Computed values

At the r2SCAN level, the (001) surface of V2FeGe (P42/mmc) shows a work function Φ of 4.2 eV.

According to r2SCAN, the (331) Pt1 Tb2 Zn1 surface (Fm3̄m, #225) has a work function Φ of 3.2 eV.

According to r2SCAN, the (021) Nb1 Os1 Ti1 surface (Cmcm, #63) has a work function Φ of 3.5 eV.

At the r2SCAN level, the (011) surface of Zr3InN (Cmcm) shows a work function Φ of 3.6 eV.

At the PBEsol level, the (100) Co1 Pd3 Si8 surface (Pm3̄m, #221) (no spin) shows a work function Φ of 4.6 eV.

At the r2SCAN level, the (011) Cu1 Hf3 N1 surface (Cmcm, #63) shows a work function Φ of 3.7 eV.

At the r2SCAN level, the (100) Ca1 Ni2 P1 Si1 surface (P4/nmm, #129) (no spin) shows a work function Φ of 4.0 eV.

At the r2SCAN+rVV10 level, the (110) Ba1 Cu1 Te2 surface (P4/nmm, #129) shows a work function Φ of 4.8 eV.

At the r2SCAN level, the (110) Sb2 Tc1 surface (Pnnm, #58) shows a work function Φ of 4.5 eV.

According to r2SCAN, the (114) surface of Ta3W (Immm) has a work function Φ of 4.2 eV.

According to r2SCAN, the (010) Hf6 N1 Zr3 surface (Cmc2₁, #36) has a work function Φ of 3.7 eV.

According to r2SCAN, the (0001) surface of PrPdSb (P63/mmc) has a work function Φ of 2.0 eV.

According to r2SCAN+rVV10, the (202̄1) Sc3 Tc1 surface (P6₃/mmc, #194) has a work function Φ of 3.4 eV.

According to r2SCAN, the (100) B2 Ce3 N4 surface (Immm, #71) has a work function Φ of 2.9 eV.

At the r2SCAN level, the (301) Hf3 Sn2 surface (P4/mbm, #127) shows a work function Φ of 4.2 eV.

According to r2SCAN+rVV10, the (112) surface of Ir4Ge5 (P-4c2) has a work function Φ of 4.9 eV.

At the r2SCAN level, the (112) Co1 Cu1 Zr4 surface (I422, #97) shows a work function Φ of 3.6 eV.

According to r2SCAN+rVV10, the (101̄0) Ag1 Bi2 Pt1 surface (P3̄m1, #164) has a work function Φ of 4.2 eV.

According to PBEsol, the (21-30) surface of Zr5RuSb3 (P63/mcm) has a work function Φ of 3.9 eV.

According to r2SCAN, the (210) Ir1 Si1 Y1 surface (P2₁3, #198) has a work function Φ of 4.0 eV.

At the r2SCAN level, the (112̄4) Ge1 Ni2 Sr1 surface (P6₃/mmc, #194) (no spin) shows a work function Φ of 3.3 eV.

According to PBEsol, the (201) Hf1 N5 Zr5 surface (C2/m, #12) has a work function Φ of 2.7 eV.

At the r2SCAN level, the (112) surface of CrAl3 (I4/mmm) (no spin) shows a work function Φ of 4.4 eV.

According to r2SCAN, the (111) Ge2 Nb1 Ti2 surface (P4/mbm, #127) has a work function Φ of 4.3 eV.